[PBE0@PBE] LiNO2 (Imm2): theoretical bandgap = 4.77 eV